Computed values

- MgF2(110) facet, reaction Mg* + 2 F* + 2 Hdmae(g) → Mg vacancy + Mg(dmae)2(g) + 2 HF(g) (dmae = 2-dimethylaminoethoxide) at a top Mg atom (originally bonded to 5 F), 1.58 nm² slab cell: ωB97M-V//r2SCAN+rVV10 (remark: r2SCAN+rVV10 missed its lab check on which materials etch) overall energy of reaction per atom etched 5.83 eV
- rutile-structured SnO2(110) after surface fluorination to 9.3 F/nm², reaction Sn* + 4 F* + 2 SiI4(g) → Sn vacancy + SnF2I2(g) + 2 SiFI3(g) at a top Sn atom (originally bonded to 5 O and 1 F), 1.29 nm² slab cell: r2SCAN+rVV10 (remark: this method missed its lab check on which materials etch; sensitive to the slab's thickness) overall energy of reaction per atom etched 3.42 eV
- bulk LaF3 (P-3c1), etch reaction LaF3(s) + 2 CH3CN(g) → LaF3(CH3CN)2(g): HSE06-D3(BJ)//r2SCAN+rVV10 (remark: only r2SCAN+rVV10 has a lab check's verdict) overall energy of reaction per atom etched 2.87 eV
- LaCl3(10-10) facet, reaction La* + 3 Cl* + en(g) → La vacancy + LaCl3(en)(g) (en = ethylenediamine) at a top La atom (originally bonded to 8 Cl), 1.96 nm² slab cell: ωB97M-V//r2SCAN+rVV10 (remark: not checked against measurements) overall energy of reaction per atom etched 3.25 eV
- GeO2 in its bulk form (P42/mnm), etch reaction GeO2(s) + 4 Hhfac(g) → Ge(hfac)4(g) + 2 H2O(g): r2SCAN+rVV10 overall energy of reaction per atom etched 1.16 eV
- bulk HfF4 (C2/c), etch reaction HfF4(s) + 2 NH3(g) → HfF2(NH2)2(g) + 2 HF(g): RPBE//r2SCAN+rVV10 (remark: only r2SCAN+rVV10 has a lab check's verdict) overall energy of reaction per atom etched 2.89 eV
- GaF3 in its bulk form (R-3c), etch reaction GaF3(s) + H2O(g) → GaF2(OH)(g) + HF(g): ωB97M-V//r2SCAN+rVV10 (remark: only r2SCAN+rVV10 has a lab check's verdict) overall energy of reaction per atom etched 2.91 eV
- AgCl in its bulk form (Fm-3m), etch reaction AgCl(s) + pyridine(g) → AgCl(py)(g) (py = pyridine): HSE06-D3(BJ)//r2SCAN+rVV10 (remark: only r2SCAN+rVV10 has a lab check's verdict) overall energy of reaction per atom etched 1.03 eV
- α-AlF3(01-12), six-coordinated site, reaction Al* + 3 F* + 3 HBr(g) → Al vacancy + AlBr3(g) + 3 HF(g) at a top Al atom (originally bonded to 6 F), 1.92 nm² slab cell: RPBE//r2SCAN+rVV10 (remark: r2SCAN+rVV10 missed its lab check on which materials etch) overall energy of reaction per atom etched 3.91 eV
- bulk SnF4 (I4/mmm), etch reaction SnF4(s) + 3 CF3COOH(g) → SnF(CF3COO)3(g) + 3 HF(g): HSE06-D3(BJ)//r2SCAN+rVV10 (remark: only r2SCAN+rVV10 has a lab check's verdict) overall energy of reaction per atom etched 1.56 eV
- β-ZrF4(100) carrying one extra ZrF4 formula unit, reaction Zr* + 4 F* + 2 THF(g) → ZrF4(THF)2(g) at the added Zr atom (originally bonded to 6 F), 1.54 nm² slab cell: rev-vdW-DF2//r2SCAN+rVV10 (remark: not checked against measurements) overall energy of reaction per atom etched -0.32 eV
- ZnF2(110), reaction Zn* + 2 F* + en(g) → Zn vacancy + ZnF2(en)(g) (en = ethylenediamine) at a top Zn atom (originally bonded to 5 F), 1.65 nm² cell: rev-vdW-DF2//r2SCAN+rVV10 (remark: not checked against measurements) overall energy of reaction per atom etched 1.64 eV
- LiF in its bulk form (Fm-3m), etch reaction LiF(s) + CF3COOH(g) → Li(CF3COO)(g) + HF(g): r2SCAN+rVV10 overall energy of reaction per atom etched 2.37 eV
- SrF2 in its bulk form (Fm-3m), etch reaction SrF2(s) + HCOOH(g) → SrF(HCOO)(g) + HF(g): r2SCAN+rVV10 overall energy of reaction per atom etched 4.22 eV
- fluorinated (-111) surface of monoclinic ZrO2 with 18.0 F atoms per nm², reaction Zr* + 4 F* + 4 CH3COOH(g) → Zr vacancy + Zr(CH3COO)4(g) + 4 HF(g) at a top Zr atom (originally bonded to 6 F; already out on the surface, 6.4 Å from its lattice site), rebuilt surface, 1.33 nm² simulation cell: RPBE//r2SCAN+rVV10 (remark: r2SCAN+rVV10 missed its lab check on which materials etch; the surface has many rebuilt forms, and lower ones may exist; the surface is metastable, as it has a lower form) overall energy of reaction per atom etched 2.44 eV
- CdF2 in its bulk form (Fm-3m), etch reaction CdF2(s) + 2 Hacac(g) → Cd(acac)2(g) + 2 HF(g): ωB97M-V//r2SCAN+rVV10 (remark: only r2SCAN+rVV10 has a lab check's verdict) overall energy of reaction per atom etched 2.26 eV